| compound | case | method | remark | ¹⁷O NMR quadrupolar coupling parameter C_Q [MHz] |
|---|---|---|---|---|
| low-density a-InGaZnO₄ model with ρ = 5.53 g·cm⁻³ | O atom (bonded to 1 In, 1 Ga and 2 Zn; 3.26 Å from the defect) at an O vacancy (charge 0; the missing O was bonded to 2 In, 1 Ga and 1 Zn; nearest metals Zn at 1.5 Å, Ga at 1.6 Å, In at 2.3 Å, In at 2.6 Å and Zn at 3.8 Å) | LAK on r2SCAN geometries | such values missed their lab check; a learned potential made the glass; the sign means little, as η is near 1 | -3.59 |